1. dehydrated amorphous SiO2 with strained, exposed Si sites and 1.4 free OH/nm², surface O atom (bonded to 2 Si, and to Mo of the adsorbate; 0.8 Å below the adsorbate-free surface's top heavy atom; one of 2 alike) beside reacted Mo(NMe2)4 (split into C6H18MoN3 (on O) and C2H6N (on Si)), adsorbate coverage of 0.69 per nm²: HSE06 ΔSCF on r²SCAN+rVV10 geometries (remark: its lab check passed, but had no case like this; one small patch, and a learned potential made the glass; the surface is metastable, as it has a lower form; other products may be lower; less sure, as electrons probably drifted into a level that the hole pulls down) O 1s binding energy (referenced to the vacuum level of the adsorbate-free surface, calibrated to one measured line) 537.86 eV, O 1s relative binding energy (substrate line set to zero) -0.30 eV
2. hydroxylated monoclinic HfO2(-111), with 2.3 terminal OH and 2.3 bridging OH per nm², surface O atom (bonded to 2 Hf, and to Si of the adsorbate; 0.5 Å below the adsorbate-free surface's top heavy atom) beside reacted Si2Cl6 (split into Cl5Si2 (on Hf and O) and Cl (on Hf)), coverage 0.76 per nm²: HSE06 ΔSCF on r²SCAN+rVV10 geometries (remark: its lab check passed, but had no case like this; other products may be lower) O 1s binding energy (referenced to the vacuum level of the adsorbate-free surface, calibrated to one measured line) 536.26 eV, O 1s relative binding energy (substrate line set to zero) 1.07 eV